With r²SCAN, we obtain for one additional N atom incorporated in an amorphous Ru72B28 matrix (results from individual cells averaged) (remark: not checked against measurements; a most stable site has a host atom moved to another place, and a lower one may have been missed; a learned potential made the glass) a zero-point vibrational correction to the heat of solution at the most favorable site, from N2 gas of 0.03 eV.